Calculated properties

DFT (r2SCAN) run on GaN (gallium nitride) [P4_2/mnm, no. 136] finished: mean Bader charge (Ga) = 1.66 e, mean Bader charge (N) = -1.66 e